{"compound": "monoclinic Hf2PtSe7TeZr", "space_group": "Pm", "method": "r2SCAN+rVV10", "remark": "doubtful: it includes the strain energy of another functional's geometry", "enthalpy of mixing ΔH_mix from the Pm end members Hf2Zr2Se7Te and Hf2Pt2Se7Te [meV/atom]": 25.39}